ordered Rb0.5Li1.5O (space group P-3m1, trigonal); DFT-PBE; formation energy: -1.39 eV per atom
AlB7As8 (space group Imm2, orthorhombic); r²SCAN+rVV10 (remark: doubtful: it includes the strain energy of another functional's geometry); formation energy: 0.42 eV per atom
HfZr2TaO8 (space group P-4m2, tetragonal); SevenNet-0 (machine-learned potential); formation energy: -3.16 eV per atom
Zr3GeO8 (space group Cmmm); DFT-PBE; formation energy: -2.91 eV per atom